Calculations on Ga3NSb2 (P3m1) with DFT-PBE yield a density of 5.431 g/cc, a mean nearest-neighbor separation of 2.340 Å, a length of lattice vector a of 4.043 Å, a lattice parameter c of 10.08 Å and an average distance from the N site to its 4 nearest neighbors of 2.267 Å.
With rev-vdW-DF2, we obtain for Zn2GeSe3 (P3m1) a formation energy from the elements of -0.4 eV per atom.